Simulation summary

Tl₃Sb₂AsTe₆ (C2/m, #12) by SOGGA => E_mix (ref. TlAsTe₂ and TlSbTe₂, both R3̄m) 4.217 meV per atom